Calculated properties

NaCl (space group Fm-3m), in shear on (001) along [110], other stresses relaxed by r²SCAN → deformation energy (21% strain in shear) 39.6 meV/atom, deformation energy (24.5% strain in shear) 52.4 meV/atom, deformation energy (28% strain in shear) 66.1 meV/atom, deformation energy (31.5% strain in shear) 80.1 meV/atom, deformation energy (35% strain in shear) 94.0 meV/atom
MoP (space group P-6m2), WC-type phase, under pure shear stress on (10-10) along [-12-10] by r²SCAN → deformation energy (21% strain in shear) 200.7 meV/atom, deformation energy (22.8% strain in shear) 227.6 meV/atom, deformation energy (24.5% strain in shear) 253.7 meV/atom
FLi (space group Fm-3m), under (001)[110] shear, all other stress components relaxed by r²SCAN → deformation energy (21% strain in shear) 65.4 meV/atom, deformation energy (23.3% strain in shear) 77.7 meV/atom, deformation energy (24.5% strain in shear) 84.1 meV/atom, deformation energy (26.2% strain in shear) 93.3 meV/atom, deformation energy (28% strain in shear) 102.1 meV/atom
NTi (space group Fm-3m), ordered Ir-for-Ti substitution (1 per 8 Ti sites), neutral Ti7IrN8 cell of symmetry Fm-3m, in tension along [100], other stresses relaxed by r²SCAN → strain energy at 27.5% tensile strain 252.9 meV/atom
IrO2 (space group P42/mnm), rutile-type structure, in shear on (001) along [010], other stresses relaxed by r²SCAN (remark: run without spin, though a magnetic state lies lower at the highest stress) → deformation energy (36.8% strain in shear) 565.9 meV/atom, deformation energy (38.5% strain in shear) 617.5 meV/atom
Rh (space group Fm-3m), [221] tensile deformation with full transverse and shear relaxation by r²SCAN → strain energy at 1% tensile strain 1.9 meV/atom, strain energy at 2.5% tensile strain 11.3 meV/atom, strain energy at 5% tensile strain 41.3 meV/atom, strain energy at 7.5% tensile strain 83.6 meV/atom
AsB (space group F-43m), uniaxial strain ⊥ (100), zero transverse strain by r²SCAN → strain energy at 36% tensile strain 1084.2 meV/atom, strain energy at 39% tensile strain 1213.3 meV/atom
O2Ru (space group P4_2/mnm), rutile structure, uniaxial tensile stress along [001] by r²SCAN (remark: past the first instability in r2SCAN) → strain energy at 15% tensile strain 276.1 meV/atom, strain energy at 17.5% tensile strain 358.0 meV/atom, strain energy at 20% tensile strain 443.3 meV/atom, strain energy at 21.2% tensile strain 486.1 meV/atom, strain energy at 22.5% tensile strain 529.6 meV/atom, strain energy at 23.8% tensile strain 571.5 meV/atom
NTa (space group P-62m), ε phase, uniaxial tension along [2-1-10], other stresses relaxed by r²SCAN → strain energy at 15% tensile strain 299.4 meV/atom, strain energy at 17.5% tensile strain 390.3 meV/atom, strain energy at 19% tensile strain 447.2 meV/atom, strain energy at 19.6% tensile strain 469.5 meV/atom, strain energy at 20% tensile strain 485.6 meV/atom, strain energy at 20.6% tensile strain 509.0 meV/atom
W (space group Im-3m), ordered alloy with Sb on 1 of 16 W sites, neutral W15Sb cell of symmetry Pm-3m, in tension along [100], other stresses relaxed by r²SCAN → strain energy at 15% tensile strain 240.4 meV/atom, strain energy at 17.5% tensile strain 296.4 meV/atom
Al3Ir (space group P6_3/mmc), Na3As-type phase, stretched in the [10-10] direction under uniaxial stress conditions by r²SCAN → strain energy at 1% tensile strain 0.6 meV/atom, strain energy at 2.5% tensile strain 4.0 meV/atom, strain energy at 5% tensile strain 15.2 meV/atom, strain energy at 7.5% tensile strain 30.8 meV/atom, strain energy at 10% tensile strain 51.8 meV/atom, strain energy at 12.5% tensile strain 77.7 meV/atom